DFT results

According to LDA, W incorporated on the Ti sublattice in L12 TiCo3 (substituted fraction x = 1/8) has a density of electronic states g(E) within roughly 0.4 eV on either side of the Fermi level of 1.329 states/eV per atom and a largest local magnetic moment (spin contribution) of 0.000 μ_B.